Computed values

compound & space group & system & method & calculated direct band gap [eV] \\
\hline
GaAl2As2P & P3m1 & (11-20) surface, 5.9 Å film & PBEsol & 0.419 \\